DFT results

crystal	system	theory	remark	isotropic hyperfine constant a_iso of mercury-199 [MHz]	anisotropic ¹⁹⁹Hg hyperfine constant b (A∥ = a + 2b) [MHz]
zinc blende Si0.5Ge0.5	Hg incorporated on the Si sublattice, an ordered alloy, charge 0, spin 1, about C3v symmetry, nucleus: Hg with 4 Ge at 2.49 to 2.59 Å, part of the defect, 2.59 Å from the atom with the most spin	DD-PBE0 on HSE06 geometries	the ground state is unsure; the isotropic part lacks core polarization	-258	-57.7